DFT results

* amorphous multicomponent oxide with In, Ga and Zn cations in a mole ratio of 1:1:4, O atom (bonded to 2 Ga and 1 Zn; 2.82 Å from the defect) at an O vacancy holding two H (charge 0; as two H on metals; the missing O was bonded to 1 In, 1 Ga and 2 Zn; nearest metals Ga at 1.8 Å, Zn at 2.1 Å, In at 2.4 Å, Zn at 2.6 Å and Ga at 3.3 Å): LAK on r2SCAN geometries (remark: such values missed their lab check; a learned potential made the glass) ¹⁷O quadrupolar coupling constant C_Q 3.86 MHz